Calculations on a surface Si atom (bonded to H and 3 O; level with the surface's top heavy atom; one of 4 alike) of α-cristobalite SiO2(101) with 4.9 Si-H per nm² with r²SCAN+rVV10 yield a bond distance R(Si–H) of 1.47 Å and a bond distance R(Si–O) of 1.62 Å.

Calculations on a Si atom (in Cl2HSi; bonded to H and 2 Cl, and to O of the surface) of reacted SiHCl3 (split into Cl2H2OSi (with OH from the slab, with no bond to the surface) and Cl (on Si)) on Si(100)-(2×1), with one OH and one H on each dimer, and every OH on the same side of the row (coverage 0.85 per nm²) with r²SCAN+rVV10 (remark: other products may be lower) yield a bond distance R(Si–H) of 1.47 Å, a Si-Cl bond length (min) of 2.04 Å, a maximum Si–Cl bond length of 2.06 Å, an adsorbate–substrate bond distance d(Si–O) of 1.61 Å and a height above the topmost non-hydrogen atom of the adsorbate-free surface of 2.7 Å.